{"formula": "the reaction Mo(EtCp)2* + H* → Mo(EtCp)* + EtCpH* on Mo(110)", "case": "EtCpH: 1-ethylcyclopentadiene", "xc": "harmonic transition-state theory on rev-vdW-DF2", "remark": "this method missed its lab check on barriers; the saddle is only one stage's, and another may be higher; DFT didn't follow the whole path", "common logarithm of the rate constant of the forward reaction in s⁻¹ per site, at 200 °C and unit coverages": -7.3, "common logarithm of the rate constant of the forward reaction in s⁻¹ per site, at 300 °C and unit coverages": -3.7, "common logarithm of the rate constant of the forward reaction in s⁻¹ per site, at 400 °C and unit coverages": -1.2, "log10 of the reverse rate coefficient in s⁻¹ per surface site at 300 °C, for unit coverages of the reacting species": 3.8}
{"formula": "bond scission of adsorbed CCHC(C)CHO that gives CCHC(C)CO* and H* on ruthenium (10-11)", "xc": "harmonic transition-state theory on optB88-vdW//rev-vdW-DF2", "remark": "the same calculation in rev-vdW-DF2 missed its lab check on barriers", "log10(k_1/s⁻¹), forward step, T = 200 °C": 5.3, "log10(k_1/s⁻¹), forward step, T = 300 °C": 6.7, "log10(k_1/s⁻¹), forward step, T = 400 °C": 7.7, "log10 of the reverse rate coefficient in s⁻¹ per surface site at 300 °C, for unit coverages of the reacting species": 6.6}